DFT results

[DFT-HSE06] VW4Ge2Si8 (Fmm2, no. 42): density of states N(E) averaged over approximately EF ± 0.4 eV = 0.205 states/eV per atom
[HISS] V2CS2 (R-3m): density of states N(E) averaged over approximately EF ± 0.4 eV = 0.258 states/eV per atom
[DFT-r2SCAN] MoFe3Ir12 (P4/mmm, no. 123) (remark: not the ground state): density of states N(E) averaged over approximately EF ± 0.4 eV = 0.764 states/eV per atom, spin polarization near EF = 20.28 %, largest atomic spin magnetic moment = 3.255 μB
[DFT (LDA)] WMoRuNi (Pmm2): density of states N(E) averaged over approximately EF ± 0.4 eV = 0.973 states/eV per atom